ordered AlSe₀.₈₇₅S₀.₁₂₅ in Pm, #6, Sb(Se) defect (site 5 of 7), sublattice concentration 1/14 by r²SCAN+D3(BJ) → cell parameter a 6.480 angstrom, unit-cell parameter b 3.742 angstrom, lattice parameter c 16.45 angstrom, mean dopant-site bond length (CN = 3) 2.624 angstrom, relative change in mean atomic volume 0.973 %
AlIn2GaP4 in Pm by r²SCAN → cell parameter a 6.596 angstrom, unit-cell parameter b 3.998 angstrom, lattice parameter c 6.955 angstrom, lattice angle β of the conventional cell 90.03 deg
SnGeSeTe in R3m, #160, Sb(Te) defect, sublattice concentration 1/7 by GGA-PBEsol → cell parameter a 4.162 angstrom, lattice parameter c 21.07 angstrom, mean dopant-site bond length (CN = 3) 2.779 angstrom, relative change in mean atomic volume -1.494 %
CdHgSe2 in P-4m2, Bi substituting for Se, 12.5% Bi by GGA-PBEsol → cell parameter a 4.370 angstrom, lattice parameter c 6.176 angstrom, mean dopant-site bond length (CN = 4) 2.789 angstrom, relative change in mean atomic volume 2.938 %
RbLaAl2As2 in Pm, Sn substituting for As (3-fold site), 1 in 8 by GGA-PBE → cell parameter a 5.628 angstrom, unit-cell parameter b 4.114 angstrom, lattice parameter c 8.973 angstrom, mean dopant-site bond length (CN = 3) 2.836 angstrom, relative change in mean atomic volume 1.120 %
TaNbCN in Pmm2 by r²SCAN → cell parameter a 2.864 angstrom, unit-cell parameter b 3.001 angstrom, lattice parameter c 10.37 angstrom
HfTi2 in C2/m by GGA-PBEsol → cell parameter a 5.130 angstrom, unit-cell parameter b 8.939 angstrom, lattice parameter c 5.088 angstrom, theoretical density 8.265 g/cm³, mean nearest-neighbour distance 2.909 angstrom, lattice angle β of the conventional cell 109.2 deg
Ge₂Sc₂SeTe₄ in Cm, #8, Sn(Sc) defect (next to 2 Se and 4 Te), sublattice concentration 1/8 by r²SCAN → cell parameter a 13.41 angstrom, unit-cell parameter b 5.808 angstrom, lattice parameter c 9.474 angstrom, mean dopant-site bond length (CN = 6) 3.093 angstrom, relative change in mean atomic volume 2.007 %
Sc₂AlN₃ in P2₁/m, #11, Zn(Al) defect, sublattice concentration 1/4 by LDA → cell parameter a 4.376 angstrom, unit-cell parameter b 4.359 angstrom, lattice parameter c 6.779 angstrom, mean dopant-site bond length (CN = 6) 2.240 angstrom, relative change in mean atomic volume 1.095 %
VTaS₄ in Cmmm, #65 by GGA-PBEsol → cell parameter a 8.185 angstrom, unit-cell parameter b 8.269 angstrom, lattice parameter c 3.240 angstrom, theoretical density 5.453 g/cm³, mean nearest-neighbour distance 2.338 angstrom, average distance d_avg from Ta to the 6 nearest atoms 2.416 angstrom
NbSSe, two-dimensional (2D) nanosheet by LDA → cell parameter a 3.341 angstrom, mean nearest-neighbour distance 2.484 angstrom, vertical distance between the top and bottom atoms 3.194 angstrom, average distance d_avg from S to the 3 nearest atoms 2.440 angstrom
BaRh₂AsP in I4mm, #107 by GGA-PBEsol → cell parameter a 3.956 angstrom, lattice parameter c 12.72 angstrom
HfWN₂O₂ in Pc, #7 by GGA-PBEsol → cell parameter a 4.994 angstrom, unit-cell parameter b 5.031 angstrom, lattice parameter c 5.189 angstrom, theoretical density 10.90 g/cm³, mean nearest-neighbour distance 1.980 angstrom, lattice angle β of the conventional cell 99.38 deg
K₄CuAlF₈ in C2/m, #12 by GGA-PBEsol → cell parameter a 14.01 angstrom, unit-cell parameter b 3.803 angstrom, lattice parameter c 8.551 angstrom, lattice angle β of the conventional cell 108.2 deg
ordered Hf₀.₅Ti₀.₅O₂ in Pmc2₁, #26 by GGA-PBE → cell parameter a 3.903 angstrom, unit-cell parameter b 9.342 angstrom, lattice parameter c 6.210 angstrom
NbCrGe in P6̄2m, #189 by GGA-PBEsol → cell parameter a 6.690 angstrom, lattice parameter c 3.324 angstrom, theoretical density 8.411 g/cm³, mean nearest-neighbour distance 2.499 angstrom, shortest nearest-neighbor distance 2.389 angstrom
Nb₂SC MAX phase, O(C) defect, sublattice concentration 1/8 by GGA-PBEsol → cell parameter a 3.236 angstrom, lattice parameter c 11.73 angstrom, mean dopant-site bond length (CN = 6) 2.397 angstrom, relative change in mean atomic volume -0.379 %
Mg₂ZrO₄ in I4̄2d, #122, N(O) defect, N doping level: 6.25% by r²SCAN → cell parameter a 7.294 angstrom, lattice parameter c 7.217 angstrom, mean dopant-site bond length (CN = 3) 2.065 angstrom, relative change in mean atomic volume 1.219 %
InGaP2 in R3m by GGA-PBEsol → cell parameter a 3.999 angstrom, lattice parameter c 39.34 angstrom
CoNiCuAl₃ in C2, #5, Pt(Ni) defect, sublattice concentration 1/4 by GGA-PBEsol → cell parameter a 4.116 angstrom, unit-cell parameter b 12.40 angstrom, lattice parameter c 2.860 angstrom, mean dopant-site bond length (CN = 8) 2.573 angstrom, relative change in mean atomic volume 1.967 %
Al₄Te₂SeS, P(S) defect in a sheet, sublattice concentration 1/4 by GGA-PBEsol → cell parameter a 3.799 angstrom, unit-cell parameter b 6.588 angstrom, vertical distance between the top and bottom atoms 5.255 angstrom, mean dopant-site bond length (CN = 3) 2.352 angstrom, relative change in area per atom -2.236 %
In2GaAl2P5 in I-4m2 by GGA-PBEsol → cell parameter a 3.973 angstrom, lattice parameter c 28.17 angstrom
InGaAsSb in P3m1, Sn substituting for In, 25% Sn by GGA-PBE → cell parameter a 4.414 angstrom, lattice parameter c 7.182 angstrom, mean dopant-site bond length (CN = 4) 2.789 angstrom, relative change in mean atomic volume 1.464 %
FeNiB2 in Amm2, Co substituting for Fe, 16.7% Co by GGA-PBEsol → cell parameter a 3.000 angstrom, unit-cell parameter b 2.845 angstrom, lattice parameter c 7.261 angstrom, mean dopant-site bond length (CN = 7) 2.114 angstrom, relative change in mean atomic volume -0.195 %